DFT results

- Y3LuNi4Sb4 (No. 215): PBEsol Tr(κL)/3 at 300 K 6.018 W m⁻¹ K⁻¹, directionally averaged lattice thermal conductivity at 300 K without isotope scattering 6.099 W m⁻¹ K⁻¹
- Ca2MgZnGa4Al2 (C222): r²SCAN density 4.180 g/cc, mean nearest-neighbour distance 2.676 Å, length of lattice vector a 5.967 Å, cell length b 11.20 Å, c 5.975 Å, average distance from Mg to its 8 nearest neighbors 2.828 Å
- TiSiC2 (No. 115), +0.8% [100] uniaxial strain: SCAN average volume per atom 11.8 Å^3/atom
- NiZnAs (No. 216): r²SCAN length of lattice vector a 5.615 Å, density 7.468 g/cc, mean nearest-neighbour distance 2.431 Å
- CdN6 (No. 5): PET-OMat-S (machine-learned potential) (remark: without LO-TO splitting) highest Γ-point phonon frequency 2244 1/cm
- Cd2Hg4STe5 (P3m1), +1.5% uniaxial strain along [1-100]: PBE0 (remark: doubtful) computed energy band gap 0.41 eV
- ZrV4W (No. 216), lattice parameters set to TiV4W values: PBEsol electronic DOS in a window of about ±0.2 eV centered on the Fermi energy 1.329 states/eV per atom, direction-averaged Drude plasma frequency 3.210 eV, directionally averaged resistivity–mean free path product 8.684 10⁻¹⁶ Ω m²
- ZnPbSn2S2Se2 (No. 10): r²SCAN (remark: doubtful: the cell and its end members may not have kept one structure) ΔE_mix vs. P2/m PbSnSSe and P2/m ZnSnSSe 52.75 meV atom⁻¹
- BAl6Sb3As4 (No. 12): AM05 computed energy band gap 0.00 eV
- Ti6Mn3TlSn2 (No. 65): LDA formation enthalpy -0.26 eV/atom
- NiCuAl2 (No. 225): HSE12s bulk modulus 147 GPa
- purple plague (AuAl2) (Fm-3m), -1.5% biaxial strain in the (111) plane: EAM (force field) (remark: without LO-TO splitting) highest Γ-point phonon frequency 199 1/cm